At the HSE06 level, Cs₂PtHg [P3̄m1] shows a calculated band gap E_g of 0.0 eV.